Calculated properties

* Sr₂CuAu₃Al₄ (P-4m2): r2SCAN color coordinate L* 85, CIE 1976 a* coordinate -1, colour coordinate b* 0.00, chroma C* 1
* Sr₃LaNi₂O₈ (Amm2): r2SCAN+U La 5d electron count per atom (filled states) 1.2, barycentre of the filled part of the La 5d band referenced to the Fermi energy -2.50 eV, La 4f electron count per atom (filled states) 0.2, barycentre of the filled part of the La 4f band referenced to the Fermi energy -1.73 eV, Ni 3d electron count per atom (filled states) 8.0, barycentre of the filled part of the Ni 3d band referenced to the Fermi energy -3.75 eV
* Pd₅BiSb (P4/mmm): r2SCAN abs. cross section per particle volume (small sphere in water, 400–700 nm) 19 μm²/μm³, abs. cross section per particle volume (small sphere in water, 700–1350 nm) 5.4 μm²/μm³
* LaAuZn₂Ga (Imm2): r2SCAN magnitude of the Ga quadrupole coupling constant 9.81 MHz, highest pure quadrupole resonance frequency of gallium 5.00 MHz